First-principles data

With r²SCAN, we obtain for the metal atom (of those within 4 Å) whose 1s level changes most at an O vacancy (charge +2) in InGaZnO4 (amorphous, low density, 4.75 g/cm³) (remark: such values missed their lab check; a learned potential made the glass; some sites include a lasting rearrangement of the glass) a mean absolute ⁶⁷Zn NQCC (C_Q) across 14 sites where that atom is Zn of 45.3 MHz, a smallest absolute ⁶⁷Zn quadrupole coupling constant C_Q among 14 sites occupied by Zn of 14.7 MHz, a largest absolute ⁶⁷Zn quadrupole coupling constant C_Q among 14 sites occupied by Zn of 57.5 MHz, a 1σ spread in the magnitude of C_Q(⁶⁷Zn) across 14 Zn sites of 13.3 MHz, a ⁶⁷Zn quadrupole coupling constant magnitude C_Q averaged over the 10 sites where the ⁶⁷Zn bonds to 3 O of 52.3 MHz and a ⁶⁷Zn quadrupole coupling constant magnitude C_Q averaged over the 4 sites where the ⁶⁷Zn bonds to 4 O of 27.9 MHz.